{"formula": "PtBiSe", "sg": "P2_13", "case": "(0 0 1) face, film 6.4 angstroms in thickness", "xc": "HISS", "remark": "doubtful: it includes the strain energy of another functional's geometry", "surface energy per unit area [J/m^2]": 0.44}
{"formula": "Hf2CN", "sg": "P4/nmm", "case": "(1 1 0) face, film 4.6 angstroms in thickness", "xc": "GGA-PBEsol", "surface energy per unit area [J/m^2]": 1.96}
{"formula": "Fe2Al", "sg": "I41/amd", "case": "(110) surface, 5.0 Å film", "xc": "MEAM (force field)", "surface energy per unit area [J/m^2]": 1.97}
{"formula": "B8 aluminium phosphide", "case": "(11-20) face, film 7.2 angstroms in thickness", "xc": "DFT-LDA", "surface energy per unit area [J/m^2]": 0.93}
{"formula": "Cs2NaMnH6", "sg": "P-3m1", "case": "(11-20) face, film 9.3 angstroms in thickness", "xc": "r2SCAN meta-GGA", "surface energy per unit area [J/m^2]": 0.26}
{"formula": "Fe2PtAu", "sg": "P4/mmm", "case": "(110) surface, 5.7 Å film", "xc": "rMS-RPBEl", "remark": "doubtful: it includes the strain energy of another functional's geometry", "surface energy per unit area [J/m^2]": 1.77}
{"formula": "RbBaHgBi", "sg": "F-43m", "case": "(1 1 0) face, film 11.9 angstroms in thickness", "xc": "GGA-PBEsol", "surface energy per unit area [J/m^2]": 0.30}
{"formula": "Ba3Lu2O6", "sg": "I4/mmm", "case": "(1 0 1) face, film 4.2 angstroms in thickness", "xc": "r2SCAN meta-GGA", "surface energy per unit area [J/m^2]": 0.74}
{"formula": "Y2CrMoCSi2", "sg": "Cm", "case": "(0 1 0) face, film 9.3 angstroms in thickness", "xc": "vdW-DF2", "remark": "doubtful: it includes the strain energy of another functional's geometry", "surface energy per unit area [J/m^2]": 1.89}
{"formula": "In2CrTeO8", "sg": "Cmmm", "case": "(0 1 0) face, film 6.9 angstroms in thickness", "xc": "MS0", "remark": "doubtful: it includes the strain energy of another functional's geometry", "surface energy per unit area [J/m^2]": 0.50}
{"formula": "Tl2PdHgCl6", "sg": "C2/m", "case": "(010) surface, 10.2 Å film", "xc": "MACE-MPA-0 (machine-learned potential)", "surface energy per unit area [J/m^2]": 0.14}
{"formula": "TaPt3Ni", "sg": "C2/c", "case": "(110) surface, 8.5 Å film", "xc": "PET-OMat-S (machine-learned potential)", "surface energy per unit area [J/m^2]": 2.11}
{"formula": "Ti3Se", "sg": "Cmcm", "case": "(010) surface, 14.1 Å film", "xc": "MACE-MPA-0 (machine-learned potential)", "surface energy per unit area [J/m^2]": 1.54}
{"formula": "La2CuSi2", "sg": "C2/m", "case": "(0 1 0) face, film 6.3 angstroms in thickness", "xc": "HISS", "remark": "doubtful: it includes the strain energy of another functional's geometry", "surface energy per unit area [J/m^2]": 1.34}
{"formula": "ScAgGe", "sg": "P-6m2", "case": "(11-20) face, film 6.5 angstroms in thickness", "xc": "r2SCAN meta-GGA", "surface energy per unit area [J/m^2]": 1.30}
{"formula": "PtCu3", "sg": "R-3m", "case": "(11-20) face, film 5.3 angstroms in thickness", "xc": "GGA-PBEsol", "surface energy per unit area [J/m^2]": 2.01}
{"formula": "KTlCl2", "sg": "R3m", "case": "(11-20) face, film 6.5 angstroms in thickness", "xc": "GGA-PBEsol", "surface energy per unit area [J/m^2]": 0.18}
{"formula": "SrLaAu3", "sg": "Cmcm", "case": "(0 0 1) face, film 4.6 angstroms in thickness", "xc": "PET-MAD-S 1.6 (machine-learned potential)", "surface energy per unit area [J/m^2]": 0.88}
{"formula": "KRuPb2O6", "sg": "P2_1/c", "case": "(0 1 0) face, film 9.4 angstroms in thickness", "xc": "HSEsol", "remark": "doubtful: it includes the strain energy of another functional's geometry", "surface energy per unit area [J/m^2]": 0.17}
{"formula": "Hf5VRu4", "sg": "P4/mmm", "case": "(110) surface, 9.1 Å film", "xc": "HSE06 hybrid DFT", "remark": "doubtful: it includes the strain energy of another functional's geometry", "surface energy per unit area [J/m^2]": 2.16}
{"formula": "VIr3In2", "sg": "P4/mmm", "case": "(1 1 0) face, film 8.2 angstroms in thickness", "xc": "r2SCAN meta-GGA", "surface energy per unit area [J/m^2]": 1.73}
{"formula": "La2PtPd2", "sg": "Immm", "case": "(0 1 0) face, film 13.3 angstroms in thickness", "xc": "DFT-LDA", "remark": "doubtful: it includes the strain energy of another functional's geometry", "surface energy per unit area [J/m^2]": 1.24}
{"formula": "Ga3Al2SbN3As3", "sg": "P31m", "case": "(10-10) surface, 15.4 Å film", "xc": "r2SCAN meta-GGA", "surface energy per unit area [J/m^2]": -0.69}
{"formula": "Ti2AlO5", "sg": "Cmcm", "case": "(0 0 1) face, film 4.8 angstroms in thickness", "xc": "SevenNet-0 (machine-learned potential)", "surface energy per unit area [J/m^2]": 0.92}